Computed values

Calculations on Th5N4H8 [C2/c] with r²SCAN yield an enthalpy of formation of -1.17 eV per atom.
Calculations on Sc₅Os₄In [P4/m] with r²SCAN yield an enthalpy of formation of -0.47 eV per atom.